First-principles data

r2SCAN-D4//ωB97X-D3(BJ) gives the gas-phase dissociative electron attachment e⁻ + SiMe2F → SiMeF + CH3⁻ (remark: not checked against measurements) a 0 K thermochemical limit for the reaction of 2.61 eV. PBE0-D3(BJ)//ωB97X-D3(BJ) gives the loss of F⁻ from WOF4(AsH3) on gas-phase electron attachment to leave neutral WOF3(AsH3) (remark: not checked against measurements) a 0 K thermochemical limit for the reaction of 1.80 eV. r2SCAN-D4//ωB97X-D3(BJ) predicts that the F-loss channel forming InFBr⁻ in DEA to gaseous InF2Br (remark: not checked against measurements) has a 0 K thermochemical limit for the reaction of 1.22 eV. PBE0-D3(BJ)//ωB97X-D3(BJ) predicts that the gas-phase ion-pair formation e⁻ + Sb(OEt) → Sb⁻ + OEt⁺ (rearranged) + e⁻ (remark: not checked against measurements) has a 0 K thermochemical limit for the reaction of 7.72 eV. B2GP-PLYP-D3(BJ)//ωB97X-D3(BJ) gives the gas-phase dissociative electron attachment e⁻ + SnCl2(NEt2) → SnCl2⁻ + NEt2 (remark: not checked against measurements) a 0 K thermochemical limit for the reaction of -0.48 eV. r2SCAN-D4//ωB97X-D3(BJ) gives the electron-induced heterolytic cleavage WFCl2 → WCl2⁺ + F⁻ in the gas phase (remark: not checked against measurements) a 0 K thermochemical limit for the reaction of 10.44 eV. CCSD(T)//ωB97X-D3(BJ) gives the gas-phase dissociative ionization e⁻ + Ti(OMe)2 → Ti(OMe)⁺ + OCH3 + 2 e⁻ (remark: not checked against measurements) a 0 K thermochemical limit for the reaction of 11.27 eV. PBE0-D3(BJ)//ωB97X-D3(BJ) gives gas-phase dissociative attachment (e + WF5(NH2) → NH2⁻ + WF5) (remark: not checked against measurements) a 0 K thermochemical limit for the reaction of 2.78 eV. B2GP-PLYP-D3(BJ)//ωB97X-D3(BJ) predicts that the gas-phase dissociative ionization e⁻ + PH2(tBu) → PH2⁺ + tBu + 2 e⁻ (remark: not checked against measurements) has a 0 K thermochemical limit for the reaction of 12.50 eV. PBE0-D3(BJ)//ωB97X-D3(BJ) gives the gas-phase ion-pair formation e⁻ + SnCl2(OEt) → SnCl2⁻ + OEt⁺ (rearranged) + e⁻ (remark: not checked against measurements) a 0 K thermochemical limit for the reaction of 6.03 eV. ωB97M-V//ωB97X-D3(BJ) predicts that the gas-phase electron-impact dissociative ionization SnCl2(NH2)2 + e⁻ → Cl⁺ + SnCl(NH2)2 + 2e⁻ (remark: not checked against measurements) has a 0 K thermochemical limit for the reaction of 16.79 eV. r2SCAN-D4//ωB97X-D3(BJ) predicts that the gas-phase dissociative ionization e⁻ + triaz → CH3CHNNNCH(CH3)2 + CH3⁺ + 2 e⁻ (parent molecule: the neutral radical of the 1,3-diisopropyltriazenido ligand) (remark: not checked against measurements) has a 0 K thermochemical limit for the reaction of 11.50 eV.